DFT results

* cubic GeTe(100)/NdOBr(001) junction: r2SCAN+rVV10 work of separation 0.38 J/m², shortest distance across 3.29 Å, interface dipole 0.02 eV
* Sr(10-10)/PtSi(011) junction: r2SCAN+rVV10 work of separation 2.26 J/m², shortest distance across 2.96 Å, contact potential -2.36 eV